First-principles data

Task: estimate the r2SCAN-D4//ωB97X-D3(BJ) result for the loss of CO from Mo(C2H4)(CO)2 to give Mo(C2H4)(CO) in the gas phase (remark: not checked against measurements; a ground state's spin is unsure).
Answer: D_0 2.29 eV

Task: estimate the scalar-relativistic PBE0 result for the O–Xe pair (neutral atoms, isolated) (pair energy minus the sum of the isolated-atom energies, lowest state found) (remark: not checked against measurements).
Answer: interatomic potential energy U(r) at r = 1.8 Å 0.570 eV, interatomic potential energy U(r) at r = 2 Å 0.560 eV, interatomic potential energy U(r) at r = 2.2 Å 0.565 eV, interatomic potential energy U(r) at r = 2.4 Å 0.231 eV, interatomic potential energy U(r) at r = 2.6 Å 0.079 eV and interatomic potential energy U(r) at r = 2.8 Å 0.015 eV

Task: estimate the RPBE-D3//r2SCAN+rVV10 result for AsH3 adsorbed on β-Si3N4(0001) with 6.0 OH and 6.0 NH per nm² (coverage 0.67 per nm², intact) (remark: not checked against measurements; the surface is metastable, as it has a lower form).
Answer: adsorption energy (negative if bound) -0.27 eV

Task: estimate the GGA-PBEsol result for wurtzite AlN with Ga on 16.7% of the cation sites and Lu on 16.7% of the cation sites (stress-free, one quasi-random Al32Ga8Lu8N48 cell) (remark: the same calculation in r2SCAN+rVV10 missed its lab check).
Answer: squared thickness-mode coupling factor k_t² 9.8 %

Q: What does ωB97X-D3(BJ) give for gaseous Ga(SiH3)2⁺ (singlet, cation of: bis(silyl)gallium)?
A: The q_Hirshfeld(Ga) is 0.60 e and the Hirshfeld charge on each silyl ligand is 0.20 e.

Q: What does scalar-relativistic LDA give for the V–Cr pair (neutral atoms, isolated) (pair energy minus the sum of the isolated-atom energies, lowest state found) (remark: not checked against measurements)?
A: The interatomic potential energy U(r) at r = 1.8 Å is -3.677 eV.

Q: What does r2SCAN+rVV10 give for one Ne atom in amorphous SiO2 (at one cell's lowest site, centred 2.95 Å from the nearest atom of the undisturbed glass, closest contact Ne to O 2.97 Å, at rest) (remark: a learned potential made the glass)?
A: The harmonic wavenumber ν̃ of the highest-frequency guest mode in a rigid glass matrix is 80 cm-1, the 2nd highest harmonic frequency of the guest (host atoms fixed) is 50 cm-1 and the 3rd largest harmonic wavenumber of the guest species with the host immobilized is 40 cm-1.

Task: estimate the DFT-LDA result for polar orthorhombic (Pca21) Hf0.5Zr0.5O2 with Sr on 3.12% of the cation sites and compensating vacancies on 1.56% of the O sites ((111) film at -2% biaxial strain, one quasi-random Zr16Hf15SrO63 cell) (remark: not checked against measurements).
Answer: calculated Eg (counting any defect levels) 3.59 eV

Q: What does transition-state theory on r2SCAN+rVV10 give for the reaction Si-O + NH3 → Si-NH2 + H-O of one molecule with one Si-O bond in amorphous Si4O5N2 (at one 1.67 Å bond picked for a low transition state and for a low product, with the attacked Si bonded to 3 O and 1 N, and the leaving O to 2 Si at an angle of 91° to the bond) (remark: not checked against measurements; a learned potential made the glass; other bonds change too; the highest of 2 saddles; the molecule is no longer intact at the start; no tunnelling or back reaction)?
A: The log10 of the frequency factor in s⁻¹ at 25 °C, zero-point term included is 15.2, the log10 of the rate constant in s⁻¹ from the pre-reaction complex at 400 °C is 7.0, the log10 of the frequency factor in s⁻¹ at 400 °C, zero-point term included is 14.0, the log10 of the rate constant in s⁻¹ from the pre-reaction complex at 900 °C is 9.6 and the log10 of the frequency factor in s⁻¹ at 900 °C, zero-point term included is 13.7.

Task: estimate the r2SCAN+rVV10//rev-vdW-DF2 result for Ni(dmap)2 adsorbed on Ni-terminated δ-Ni2Si(100) (axes b < a < c) (dmap: 1-dimethylamino-2-propoxide) (remark: the same calculation in rev-vdW-DF2 missed its lab check on binding energies).
Answer: harmonic ΔG_ads at 200 °C, 10 Pa -1.57 eV, harmonic ΔG_ads at 300 °C, 10 Pa -1.28 eV and harmonic ΔG_ads at 400 °C, 10 Pa -0.98 eV

Task: estimate the RPBE on rescaled r2SCAN geometries result for a free-standing (100) slab, 0.24 nm thick, of cubic intermetallic PtAl [#198] (2 atomic planes, Al/Pt-terminated top and bottom, each cut 0.92 Å above the next Al/Pt plane, 300 K, J ∥ lower-σ in-plane <100> axis) (remark: not checked against measurements).
Answer: G_ball/W 4.01 G₀/nm, ballistic electrical conductance divided by cross-section area 1.26 ×10¹⁵ S/m², ballistic conductance per unit area relative to bulk 5.42 and bulk-normalized conductivity (CRTA, same τ as bulk) 10.5

Q: What does ωB97X-D3(BJ) give for the metathesis reaction WCl6 + AlH3 → WHCl5 + AlH2Cl in the gas phase?
A: The d(W–H) of the new bond in the first product is 1.65 Å, the Mayer bond order of the first product's new tungsten–hydrogen bond is 0.87, the q_W (Hirshfeld, product 1) is 0.53 e, the r(Al–Cl) for the bond formed in the second product is 2.10 Å, the MBO(Al–Cl) for the new bond in the second product is 1.18 and the Hirshfeld charge of the aluminum atom in the second product is 0.52 e.

Task: estimate the r²SCAN result for Au_Hf in monoclinic HfO2 (charge -1, atom: O with 1 Au at 1.96 Å and 2 Hf at 2.03 to 2.19 Å, 2.0 Å from the defect).
Answer: ground-state partial charge on oxygen from Bader analysis -1.11 e and defect-induced change in the Bader charge on oxygen 0.18 e

Task: estimate the LAK on r2SCAN geometries result for an O atom (bonded to 2 In and 1 Zn; 2.91 Å from the defect) at interstitial H (charge -1; as H on metal; nearest metals In at 1.7 Å, Zn at 2.8 Å, In at 3.1 Å, Ga at 3.2 Å and Ga at 3.2 Å) in amorphous oxide with a metal composition of In:Ga:Zn = 3:2:1 (remark: such values missed their lab check; a learned potential made the glass; usually not the lowest form at this charge; the sign means little, as η is near 1).
Answer: ¹⁷O NMR quadrupolar coupling parameter C_Q 4.14 MHz

Q: What does binary-encounter-Bethe (BEB) theory on Hartree-Fock orbitals with an ωB97M-V threshold give for gaseous TaF2Cl3 (name: trichlorodifluorotantalum) (remark: not checked against measurements; Hartree-Fock's electronic state may differ from DFT's)?
A: The total electron-impact ionization cross section at 200 eV is 11.0 Å², the total electron-impact ionization cross section at 500 eV is 6.69 Å² and the total electron-impact ionization cross section at 1000 eV is 4.13 Å².

Q: What does r²SCAN give for a pair of carbon interstitials in hexagonal Ru [#194] (96-atom host supercell) (remark: not checked against measurements; may not be converged with the cell's size; may not be converged with the k-mesh)?
A: The binding energy (most stable structure identified, positive for attraction and negative for repulsion) is 0.031 eV.

Task: estimate the LAK on r2SCAN geometries result for an O atom (bonded to 1 In and 3 Ga; 3.44 Å from the defect) at interstitial H (charge -1; as a hydroxyl; nearest metals Ga at 2.3 Å, Ga at 2.4 Å, Ga at 2.7 Å, Zn at 2.7 Å and Zn at 2.7 Å) in non-crystalline InGaZnO4 (remark: such values missed their lab check; a learned potential made the glass; the structure isn't a minimum in HSE06; it may ionize in a larger cell; metals trap two of the electrons, and in HSE06 such forms are almost never as stable as charge +1; includes a lasting rearrangement of the glass).
Answer: ¹⁷O NMR quadrupolar coupling parameter C_Q -3.72 MHz

Task: estimate the PBEsol ΔSCF on r2SCAN+rVV10 geometries result for a C atom (in C9H17HfN2; bonded to H, 2 C and Hf; one of 5 alike) of the adsorbed product of the step Si-H* + HfCp(NMe2)3 → Si-Hf(C5H5)(NMe2)2* + HNMe2 on H-covered Si(100)-p(2×1) with all dimers doubly occupied (one H per dimer Si) (adsorbed at an areal density of 0.85/nm²) (remark: its lab check passed, but had no case like this; the product may have lower forms).
Answer: C 1s core-level binding energy (CLBE, from the surface's pre-adsorption vacuum level, aligned to one measured peak) 289.62 eV

Q: What does scalar-relativistic CCSD(T) give for the Mo–Sb pair (neutral atoms, isolated) (pair energy minus the sum of the isolated-atom energies, lowest state found) (remark: not checked against measurements)?
A: The interatomic potential energy U(r) at r = 0.35 Å is 8416.8 eV, the interatomic potential energy U(r) at r = 0.4 Å is 5775.3 eV, the interatomic potential energy U(r) at r = 0.45 Å is 4143.4 eV, the interatomic potential energy U(r) at r = 0.5 Å is 3078.5 eV, the interatomic potential energy U(r) at r = 0.6 Å is 1772.3 eV and the interatomic potential energy U(r) at r = 0.7 Å is 1028.2 eV.

Task: estimate the r2SCAN-D4//ωB97X-D3(BJ) result for the reaction RhCl(NH2)(g) + e⁻ → RhCl⁺(g) + NH2(g) + 2e⁻ (remark: not checked against measurements; a ground state's spin is unsure).
Answer: thermochemical threshold at 0 K 11.37 eV

Task: estimate the r2SCAN+rVV10 result for Ti(OMe)4 adsorbed on bare CoSi2(111), ending in a Si-Co-Si trilayer (non-dissociative adsorption, θ = 0.91 nm⁻²).
Answer: deformation energy of the substrate 0.14 eV, E_def(adsorbate) 1.59 eV, adsorbate-surface interaction energy relative to the deformed fragments -4.63 eV and ΔEc,nl on adsorption (nonlocal dispersion term) -0.75 eV

Task: estimate the ωB97X-D3(BJ) result for the transition state of the gas-phase reaction Mo(cyclo[CH2CHCHCHCHCHCH])(CO)2 + Si(OH)(NH2)3 → MoH(cyclo[CH2CHCHCHCHCHCH])(OSi(NH2)3)(CO)2 (singlet path; second reactant: a molecular model of a silanol on nitride; surface modeled: silicon nitride).
Answer: magnitude of ν_imag 1073 cm-1 and sum of Hirshfeld charges on the atoms of the first reactant 0.23 e

Task: estimate the r²SCAN result for O interstitial defect near the interface between SiO2 and the underlying Si3N4 (z = 2.9 Å into a-Si3N4 (z = 0 at interface 1), nearest bonded atoms 2 Si at q = +1 and 2 Si at q = -2) (remark: one site in one model; includes a wider rearrangement of the stack; the same calculation in HSE06 missed its lab check).
Answer: thermodynamic transition level ε(0/-2) relative to the valence band maximum of amorphous Si3N4 2.27 eV

Task: estimate the ωB97M-V//ωB97X-D3(BJ) result for the gas-phase dissociation ZrCpCl → ZrCl + Cp (remark: not checked against measurements; a ground state's spin is unsure).
Answer: D_0 4.98 eV

Task: estimate the RPBE on rescaled rev-vdW-DF2 geometries result for I in place of one N atom 4.3 Å below the TiN(100) surface (remark: the same calculation in rev-vdW-DF2 missed its lab check on pure metals; run without spin, though it may be magnetic).
Answer: substitution energy (I taken from gaseous HI minus ½ H2, N returned to gaseous NH3 minus 3/2 H2) 10.12 eV

Q: What does ωB97M-V/C-PCM//B3LYP-D4 give for the aqueous cleavage of the Ge-H bond of Ge(GeH3)2(OH)-H (a cluster model of germanium) by water (3 further explicit waters, in pure water, direct path with no adduct) (remark: this method missed its lab check; ωB97M-V's barriers for Ge and SiGe are far above those from measured etch rates)?
A: The Gibbs free energy barrier at 25 °C (largest rise from the reactants or any preceding minimum) is 175.6 kJ/mol and the base-10 logarithm of the per-bond Eyring rate (s⁻¹) in neat water at 25 °C is -18.0.

Q: What does optB88-vdW//rev-vdW-DF2 give for SiClF* → SiCl* + F* on the Si-terminated C54-TiSi2(111) surface (remark: the same calculation in rev-vdW-DF2 missed its lab check)?
A: The barrier height from the adsorbed reactant to the transition state is 0.86 eV.

Q: What does r2SCAN-D4//ωB97X-D3(BJ) give for gaseous ReMe4⁺ (triplet, cation of: tetramethylrhenium) (remark: the singlet is spin-contaminated, so the true gap is probably about twice this)?
A: The relative electronic energy of the singlet (triplet = 0) is 0.48 eV.

Task: estimate the RPBE//r2SCAN+rVV10 result for the reaction InCl3(THF)* + THF(g) → InCl3(THF)2* at a top In atom (originally bonded to 5 O) on clean bixbyite In2O3(111) (periodic surface cell, 1.78 nm² in area) (remark: not checked against measurements; a state may be metastable).
Answer: reaction energy of the ligand's uptake 0.76 eV

Task: estimate the HSE06 on r2SCAN geometries result for an O atom (neighbours Zn at 1.93 Å (which has 3 O), Zn at 1.94 Å (4 O), Zn at 2.04 Å (4 O), Zn at 2.10 Å (4 O); 2.91 Å from the defect) at an O vacancy (charge +1; the missing O was bonded to 4 Zn; nearest metals Zn at 1.5 Å, Zn at 2.0 Å, Zn at 2.0 Å, Zn at 2.9 Å and Zn at 3.5 Å) in amorphous Ga-Zn oxide (Ga:Zn = 1:5) (remark: not checked against measurements; a learned potential made the glass; this form is never the stable one in HSE06).
Answer: one-third of the trace of the ¹⁷O hyperfine tensor -33.7 MHz, principal ¹⁷O hyperfine coupling constant of smallest magnitude -24.2 MHz, ¹⁷O hyperfine tensor eigenvalue of second-largest magnitude -24.5 MHz and ¹⁷O HFC tensor principal value of greatest magnitude -52.5 MHz

Task: estimate the LC-ωPBE-D3(BJ)/SMD//B3LYP-D4 result for Si–O bond cleavage in Si(OH)3-OAs(OH)2 (a cluster model of As-doped oxide) by HF2⁻ in aqueous solution (with 3 extra explicit water molecules and 1 M etchant, via an associative route) (remark: this method missed its lab check).
Answer: Gibbs energy ΔG of the post-reactive complex relative to the reactants at infinite separation (25 °C) 5.7 kJ/mol

Task: estimate the r2SCAN+rVV10 result for a freestanding (001)-oriented ZrO2 thin film 6 cation layers thick, cut from the ferroelectric orthorhombic Pca2_1 phase (polar axis c, with 1 × (3 O replaced by 2 N) on each face per 27 Å² cell, faces named by its polarization as cut) (remark: not checked against measurements; the film left that phase as it relaxed, and what it became depends on the search; rough, as the bare film leaves this phase).
Answer: energy of the substituted film plus released H2O minus that of the bare film plus consumed NH3, per 3 O replaced by 2 N 5.424 eV